## Ta5Ru [C2/m], (100) surface, 9.7 Å film
optB86b-vdW results
remark: doubtful: it includes the strain energy of another functional's geometry
surface energy σ: 3.45 J m-2

## TiAu3Zn2(110) surface [P4/mmm, No. 123], 10.8 Å film
WC results
magnetization M: 0.18 μB/atom

## Ca2CdAsBi(010) surface [Cmc2_1, No. 36], 8.1 Å film
DFT-r2SCAN results
surface energy σ: 0.75 J m-2

## Mn2SCl2 [C2/m, No. 12], neutral sulfur-site vacancy, 30-atom cell, from the pure elements
r²SCAN+rVV10 results
defect formation energy: 4.35 eV

## BaSr2Mn2Si4O14 [C2, No. 5], neutral manganese-site vacancy (10-fold site), 46-atom cell
DFT-r2SCAN results
net spin magnetization integrated over the cell: 9 μB
largest single-site spin moment (m_max): 2.627 μB

## CsNaZnS2, (001) film, about 8 Å thick (on the ordered crystal's own axes)
vdW-DF3-opt1 results
conduction band minimum below the vacuum level: 2.54 eV

## HfPt4In [P21/m], Fe substituting for Pt (next to 3 Hf, 1 In and 8 Pt), 1 in 16
DFT-r2SCAN results
unit-cell parameter a: 3.923 angstrom
cell length b: 5.588 angstrom
c-axis lattice parameter: 9.791 angstrom
average bond length at the dopant site (12 nearest neighbors): 2.805 angstrom
change in average atomic volume: -0.401 %

## fluorite CaF2(311) surface, 11.4 Å film
HISS results
calculated minimum vertical band gap: 8.547 eV
experiment: bulk CaF2 (fluorite, Fm-3m): smallest direct gap 11.7 eV (single crystal, Γ15-Γ1 interband transition, above exciton peak, reflection spectra)

## Ag2Cu3In [P3m1, No. 156], zinc dopant on a silver site (site 3 of 4), 1 in 16
DFT-r2SCAN results
remark: doubtful: it relaxed to a cell whose proportions differ from the given one's by over 8%
N(E) within ~0.4 eV of EF: 0.297 states/eV per atom

## Mn4GeS8 [R-3m, No. 166], neutral manganese-site vacancy (site 1 of 2), 26-atom cell, from the pure elements
DFT-PBEsol results
defect formation energy: 0.42 eV

## Hf2ZnC [P21/m], neutral Zn vacancy, 32-atom cell
DFT-PBEsol results
N(E) within ~0.4 eV of EF: 0.448 states/eV per atom

## Sn4AsTe2S [P2/m], neutral Sn vacancy (next to 1 As, 2 S and 3 Te), 32-atom cell
DFT-HSE06 results
N(E) within ~0.4 eV of EF: 0.375 states/eV per atom